Computed values

formula	symmetry	system	functional	remark	density of states within about 0.4 eV of the Fermi energy [states/eV per atom]
MoN	P63/mmc	O at the N position (ON), 6.25% O-doped	PBE	-	0.466
HfZr2Ti2N5	I4/mmm	Cl at the N position (ClN) (next to 1 Ti and 5 Zr), 20% Cl-doped	optB88-vdW	doubtful: the average over energy may be far from the value at the Fermi level itself, and can even change the other way	0.396